First-principles data

1. zinc-blende ZnSe (space group F-43m), Ni on Zn's site: r2SCAN with HSE06 band edges (remark: a further charge may be stable; this method missed its lab check) maximum stable charge state 1 e, lowest stable charge state -1 e
2. zincblende aluminum arsenide (space group #216), point defect Zr$_{Al}$: DD-RSH-CAM (remark: a further charge may be stable; this method missed its lab check) maximum stable charge state 1 e, lowest stable charge state 0.00 e
3. β-gallium oxide (space group #12), point defect C$_{i}$: r2SCAN with HSE06 band edges (remark: a further charge may be stable; a lower state may be missing) maximum stable charge state 4 e, lowest stable charge state 0.00 e
4. cubic scandium oxide (space group #206), point defect Mg$_{i}$: HSE06 (remark: a lower state may be missing; the carriers may be the host's own; a further charge may be stable; this method missed its lab check) maximum stable charge state 2 e, lowest stable charge state 0.00 e
5. As2Se3 (space group C2/m), interstitial O: HSE06 (remark: a further charge may be stable; a lower state may be missing; this method missed its lab check) maximum stable charge state 0.00 e, lowest stable charge state -2 e
6. rhombohedral bismuth telluride, point defect B$_{i}$: HSE06 (remark: a lower state may be missing; this method missed its lab check) maximum stable charge state 3 e, lowest stable charge state 0.00 e
7. monoclinic hafnium oxide, point defect Ni$_{i}$: r2SCAN with HSE06 band edges (remark: a lower state may be missing; a further charge may be stable) maximum stable charge state 3 e, lowest stable charge state 0.00 e
8. GaAl$_{7}$N$_{8}$ (space group #8), point defect H$_{N}$, ordered alloy, Wyckoff position 4b coordinated by 3 Al and 1 Ga atoms at 1.90 Å on average: HSE06 maximum stable charge state 2 e
9. Cu$_{2}$O (cuprous oxide) (space group #224), point defect W$_{Cu}$: HSE06 (remark: a charge may not be stable) maximum stable charge state 2 e
10. hexagonal lanthanum oxide, point defect Ni$_{i}$: DD-RSH-CAM (remark: a lower state may be missing; a further charge may be stable; this method missed its lab check) maximum stable charge state 4 e
11. zinc-blende GaAs (space group F-43m), interstitial N: r2SCAN with HSE06 band edges (remark: a lower state may be missing) maximum stable charge state 1 e, lowest stable charge state -1 e
12. α-silicon nitride (space group #159), point defect B$_{i}$: DD-RSH-CAM (remark: a lower state may be missing; a further charge may be stable; this method missed its lab check) maximum stable charge state 3 e
13. a vacancy of Mo beside a vacancy of S in free-standing monolayer 2H-MoS2: HSE06 highest stable charge state 1 e, most negative stable charge state -1 e
14. hexagonal molybdenum ditelluride, point defect In$_{Mo}$: HSE06 (remark: not checked against measurements) maximum stable charge state 1 e
15. γ-indium monoselenide, point defect Sb$_{Se}$, at the 3a Wyckoff position with 3 In nearest neighbours, average distance 2.65 Å: HSE06 (remark: not checked against measurements) maximum stable charge state 0.00 e, lowest stable charge state -1 e
16. In$_{3}$AlAs$_{4}$ (space group #215), point defect Sb$_{In}$, atomically ordered alloy: HSE06 (remark: a further charge may be stable) maximum stable charge state 2 e, lowest stable charge state 0.00 e